- CuInP2S6-type monolayer of CuBiP2S6 in its polar form, the polar form is taken with its dipole pointing up, in an applied vertical field D/ε0, positive upward, atoms held fixed, steps are vacuum above minus below, without the applied field's own drop: r2SCAN+rVV10 (remark: not checked against measurements) potential step under an external out-of-plane electric field of 2 V/nm 1323.3 mV